DFT results

DFT-r2SCAN run on low-density amorphous structure of InGaZnO4 at 5.53 grams per cubic centimetre, O atom (bonded to 2 In, 1 Ga and 1 Zn; 3.77 Å from the defect) at interstitial H (charge +1; as a hydroxyl; nearest metals Zn at 2.5 Å, Zn at 2.5 Å, In at 2.8 Å, Zn at 3.4 Å and In at 3.5 Å) (remark: such values missed their lab check; a learned potential made the glass) finished: electric quadrupole coupling constant C_Q of the O-17 nucleus = 3.15 MHz, quadrupole asymmetry parameter η = 0.63